DFT results

monoclinic Zr4Fe2Pd2Bi3Sb in C2 by DFT-HSE06 -> mean distance from the Pd site to its 8 nearest neighbours 2.766 Å